Q: What does r²SCAN give for neutral antisite In on the Ga sublattice (In$_\text{Ga}$) (next to 4 Sb) in In$_{3}$Ga$_{3}$AsSb$_{5}$ (Cm, monoclinic) (36-atom cell)?
A: The average outward movement of the atoms coordinating the defect site is 0.128 Å and the maximum atomic displacement in the host lattice is 0.135 Å.

Task: estimate the r²SCAN result for a neutral Y vacancy (V$_\text{Y}$) in K$_{2}$YScTe$_{4}$ (P2/m, monoclinic) (32-atom cell).
Answer: average outward movement of the atoms coordinating the defect site -0.053 Å and maximum atomic displacement in the host lattice 0.173 Å

Task: estimate the r²SCAN result for a neutral Fe vacancy in FeNiAs (P31m) (27-atom cell) (remark: not the ground state).
Answer: average outward movement of the atoms coordinating the defect site -0.029 Å and maximum atomic displacement in the host lattice 0.334 Å

Task: estimate the GGA-PBEsol result for a neutral O vacancy (V$_\text{O}$) in Ra$_{2}$LuSbO$_{6}$ (Fm$\bar{3}$m, cubic) (30-atom cell).
Answer: average outward movement of the atoms coordinating the defect site -0.011 Å and maximum atomic displacement in the host lattice 0.145 Å

Q: What does r²SCAN give for neutral antisite Mo on the Nb sublattice (Mo$_\text{Nb}$) in NbMo$_{4}$Pt$_{2}$Cu (P$\bar{4}$m2, tetragonal) (32-atom cell)?
A: The average outward movement of the atoms coordinating the defect site is -0.015 Å and the maximum atomic displacement in the host lattice is 0.026 Å.

Task: estimate the r²SCAN result for a neutral Se vacancy (V$_\text{Se}$) (site 3 of 3) in Y$_{6}$ZnSe$_{5}$ (C2/m, monoclinic) (36-atom cell).
Answer: average outward movement of the atoms coordinating the defect site -0.029 Å and maximum atomic displacement in the host lattice 0.047 Å

Q: What does r²SCAN give for neutral antisite Co on the Ge sublattice (Co$_\text{Ge}$) in Hf$_{4}$Co$_{7}$Ge$_{3}$Si$_{3}$ (R3m, rhombohedral) (34-atom cell) (remark: doubtful)?
A: The average outward movement of the atoms coordinating the defect site is -0.020 Å and the maximum atomic displacement in the host lattice is 0.155 Å.

Q: What does r²SCAN give for a neutral F vacancy (5-fold site) in Cs2MoF5 (P4/mmm) (32-atom cell)?
A: The average outward movement of the atoms coordinating the defect site is -0.104 Å and the maximum atomic displacement in the host lattice is 0.104 Å.

Task: estimate the r²SCAN result for a neutral Sn vacancy (V$_\text{Sn}$) (site 2 of 3) in ordered Sn$_{0.1875}$Ge$_{0.8125}$ (Cm, monoclinic) (32-atom cell).
Answer: average outward movement of the atoms coordinating the defect site -0.537 Å and maximum atomic displacement in the host lattice 1.390 Å

Task: estimate the r²SCAN result for neutral antisite Pt on the Hf sublattice (Pt$_\text{Hf}$) in Hf$_{2}$V$_{3}$Pt (R$\bar{3}$m, rhombohedral) (24-atom cell).
Answer: average outward movement of the atoms coordinating the defect site -0.012 Å and maximum atomic displacement in the host lattice 0.074 Å

Task: estimate the r²SCAN result for a neutral Ga vacancy (V$_\text{Ga}$) (3-fold site) in Sr$_{2}$Au$_{3}$Ga$_{6}$ (P31m, trigonal) (33-atom cell).
Answer: average outward movement of the atoms coordinating the defect site 0.204 Å and maximum atomic displacement in the host lattice 0.422 Å

Task: estimate the r²SCAN result for a neutral P-on-Ru antisite (4-fold site) in ZrRu6P4 (P-6m2) (33-atom cell).
Answer: average outward movement of the atoms coordinating the defect site 0.171 Å and maximum atomic displacement in the host lattice 0.487 Å

Task: estimate the r²SCAN result for a neutral Fe vacancy (V$_\text{Fe}$) in FeRh$_{2}$Pt (P4/mmm, tetragonal) (32-atom cell).
Answer: average outward movement of the atoms coordinating the defect site -0.015 Å and maximum atomic displacement in the host lattice 0.019 Å

Q: What does r²SCAN give for neutral antisite Te on the Sb sublattice (Te$_\text{Sb}$) in AuSbTe$_{2}$ (Cmmm, orthorhombic) (32-atom cell)?
A: The average outward movement of the atoms coordinating the defect site is 0.104 Å and the maximum atomic displacement in the host lattice is 0.150 Å.

Task: estimate the r²SCAN+rVV10 result for a neutral S vacancy (next to 2 Pt and 1 Ti) in TiSnPtS6 (Cm) (27-atom cell).
Answer: average outward movement of the atoms coordinating the defect site 0.146 Å and maximum atomic displacement in the host lattice 0.429 Å

Q: What does GGA-PBEsol give for a neutral S vacancy (site 3 of 3) in Ge6S3SeTe2 (Pm) (24-atom cell)?
A: The average outward movement of the atoms coordinating the defect site is -0.138 Å and the maximum atomic displacement in the host lattice is 0.609 Å.

Q: What does HSE give for neutral antisite Si on the Ge sublattice (Si$_\text{Ge}$) (site 3 of 7) in Ge$_{7}$Si$_{5}$ (Pm, monoclinic) (24-atom cell)?
A: The average outward movement of the atoms coordinating the defect site is -0.032 Å and the maximum atomic displacement in the host lattice is 0.039 Å.

Q: What does r²SCAN give for a neutral N vacancy (V$_\text{N}$) in Ca$_{2}$IrCuN (P4/mmm, tetragonal) (30-atom cell)?
A: The average outward movement of the atoms coordinating the defect site is -0.150 Å and the maximum atomic displacement in the host lattice is 0.150 Å.

Q: What does r²SCAN give for a neutral Cu vacancy (V$_\text{Cu}$) in CuGaSiSe$_{4}$ (I$\bar{4}$, tetragonal) (35-atom cell)?
A: The average outward movement of the atoms coordinating the defect site is -0.112 Å and the maximum atomic displacement in the host lattice is 0.137 Å.

Task: estimate the GGA-PBEsol result for a neutral Pt vacancy (V$_\text{Pt}$) (site 4 of 7) in Fe$_{3}$Pt$_{13}$ (Amm2, orthorhombic) (32-atom cell).
Answer: average outward movement of the atoms coordinating the defect site -0.038 Å and maximum atomic displacement in the host lattice 0.057 Å

Q: What does r²SCAN give for a neutral Li vacancy (V$_\text{Li}$) in Li$_{3}$BaNb$_{4}$O$_{12}$ (Im$\bar{3}$, cubic) (40-atom cell)?
A: The average outward movement of the atoms coordinating the defect site is 0.122 Å and the maximum atomic displacement in the host lattice is 0.140 Å.

Q: What does r²SCAN give for a neutral Ga vacancy (V$_\text{Ga}$) (site 4 of 5) in SrAg$_{3}$Ga$_{9}$ (P$\bar{1}$, triclinic) (26-atom cell) (remark: doubtful: a label or description may not fit the structure that was computed)?
A: The average outward movement of the atoms coordinating the defect site is -0.271 Å and the maximum atomic displacement in the host lattice is 2.647 Å.

Task: estimate the r²SCAN result for a neutral Mg-on-Pd antisite (5-fold site) in Sr2MgPd3Ge4 (P-4m2) (30-atom cell).
Answer: average outward movement of the atoms coordinating the defect site 0.166 Å and maximum atomic displacement in the host lattice 0.203 Å

Task: estimate the r²SCAN result for a neutral S vacancy (Vac$_\text{S}$) (4-fold site) in V$_{4}$PdS$_{8}$ (I$\bar{4}$m2, tetragonal) (26-atom cell).
Answer: average outward movement of the atoms coordinating the defect site 0.009 Å and maximum atomic displacement in the host lattice 0.197 Å

Task: estimate the r²SCAN+rVV10 result for neutral antisite Mo on the Se sublattice (Mo$_\text{Se}$) (site 2 of 3) in ordered W$_{0.5}$Mo$_{0.5}$S$_{0.5}$Se$_{1.5}$ (Pmm2, orthorhombic) (48-atom cell).
Answer: average outward movement of the atoms coordinating the defect site -0.046 Å and maximum atomic displacement in the host lattice 0.113 Å

Q: What does r²SCAN give for a neutral Ge vacancy (V$_\text{Ge}$) (site 8 of 8) in ordered Sn$_{0.2}$Ge$_{0.8}$ (Cm, monoclinic) (30-atom cell)?
A: The average outward movement of the atoms coordinating the defect site is -0.346 Å and the maximum atomic displacement in the host lattice is 0.477 Å.

Q: What does r²SCAN give for a neutral Sc vacancy (V$_\text{Sc}$) (next to 12 Al, 1 Hf and 3 Sc) in Sc$_{3}$HfAl$_{8}$ (Cm, monoclinic) (36-atom cell)?
A: The average outward movement of the atoms coordinating the defect site is 0.002 Å and the maximum atomic displacement in the host lattice is 0.140 Å.

Task: estimate the r²SCAN result for a neutral P vacancy (V$_\text{P}$) in Nb$_{4}$GaC$_{2}$P (P$\bar{6}$m2, hexagonal) (32-atom cell).
Answer: average outward movement of the atoms coordinating the defect site 0.020 Å and maximum atomic displacement in the host lattice 0.050 Å

Task: estimate the r²SCAN result for neutral antisite Ru on the Si sublattice (Ru$_\text{Si}$) in RuCo$_{3}$Si$_{8}$ (Fmmm, orthorhombic) (24-atom cell).
Answer: average outward movement of the atoms coordinating the defect site 0.013 Å and maximum atomic displacement in the host lattice 0.054 Å

Task: estimate the r²SCAN result for a neutral O vacancy (V$_\text{O}$) (site 2 of 2) in Ti$_{6}$C$_{2}$NO$_{3}$ (C2/m, monoclinic) (36-atom cell).
Answer: average outward movement of the atoms coordinating the defect site -0.001 Å and maximum atomic displacement in the host lattice 0.061 Å

Task: estimate the r²SCAN result for neutral antisite Sb on the Pd sublattice (Sb$_\text{Pd}$) in MgPt$_{4}$PdSb (P4/mmm, tetragonal) (28-atom cell).
Answer: average outward movement of the atoms coordinating the defect site 0.031 Å and maximum atomic displacement in the host lattice 0.155 Å

Task: estimate the r²SCAN result for a neutral Se vacancy (V$_\text{Se}$) (site 3 of 3) in ordered Hg$_{0.25}$Zn$_{0.75}$Se$_{0.75}$Te$_{0.25}$ (P3m1, trigonal) (32-atom cell).
Answer: average outward movement of the atoms coordinating the defect site -0.161 Å and maximum atomic displacement in the host lattice 0.969 Å